Crystal & Symmetry & System & Method & Result \\
\hline
Zr3MoC2N2 & P-6m2 & - & r²SCAN+D3(BJ)-ATM & ΔHf -1.22 eV per atom \\
AlGe2Sb & I-42d & +1.6% biaxial strain in the (001) plane, other dimensions held & HSE06 hybrid DFT & lowest optical phonon frequency at Γ (imaginary shown as negative) 71.44 1/cm \\